{"compound": "Ga3CuO5(21-30) surface", "space_group": "P-6m2", "method": "r²SCAN+U+rVV10", "remark": "may be polar", "surface energy σ [J/m^2]": 1.42}
{"compound": "Fe7NiAuB8", "space_group": "Pmmn", "method": "r2SCAN", "formation energy [eV atom⁻¹]": -0.22}
{"compound": "GaZnLiAs2", "space_group": "P-4m2", "method": "r2SCAN", "K_0 [GPa]": 64}
{"compound": "NbMnCo2", "space_group": "Fm-3m", "method": "the RPA on formation and cohesion (on r²SCAN's orbitals)", "atomisation energy per atom within the random phase approximation (RPA) [eV atom⁻¹]": 4.57}
{"compound": "ScTiRu4AlSi", "space_group": "P4/mmm", "system": "(103) surface", "method": "r2SCAN", "electron work function [eV]": 3.56}
{"compound": "VBeLiO4(100) surface", "space_group": "I-4", "method": "r2SCAN", "surface energy σ [J/m^2]": 0.80}
{"compound": "Fe4Sb5Te3", "space_group": "P1", "method": "r2SCAN", "net magnetization [μB per atom]": 0.01}
{"compound": "Ta2LaNaO7", "space_group": "Imma", "method": "r2SCAN", "K_0 [GPa]": 162}
{"compound": "BeZn2MgTe4", "space_group": "I-42m", "method": "HSE06", "theoretical direct band gap [eV]": 2.74}
{"compound": "Li2HgS2", "space_group": "C2/m", "method": "r²SCAN+rVV10", "K_0 [GPa]": 30}
{"compound": "Ir2W2C", "space_group": "P63/mmc", "method": "r2SCAN", "formation energy [eV atom⁻¹]": -0.15}
{"compound": "Zn13K2Te14", "space_group": "Cmm2", "method": "r²SCAN+rVV10", "net magnetization [μB per atom]": 0.00}
{"compound": "In17Cu5Se28", "space_group": "P1", "method": "HSE06", "theoretical direct band gap [eV]": 0.32}
{"compound": "Ba24Zr3TcO31Cl", "space_group": "P4mm", "method": "r2SCAN", "K_0 [GPa]": 76}
{"compound": "Th2N2Te", "space_group": "P-3m1", "method": "HSE06", "net magnetization [μB per atom]": 0.00}
{"compound": "CrMn7Co8S16", "space_group": "P-4", "method": "r2SCAN", "modulus of rigidity (G) [GPa]": 23, "Young's modulus (Y) [GPa]": 61}